DFT results

r2SCAN+rVV10 predicts that C10H12N8S2Zn (#15) has a nearest neighbours (C–H) of 1.08 Å, a nearest neighbours (C–N) of 1.18 Å, a nearest neighbours (C–S) of 1.61 Å and a nearest neighbours (Zn–N) of 1.90 Å. r2SCAN+U+rVV10 gives MnH2Br6 (#15) a net moment of 0.3 μB per atom.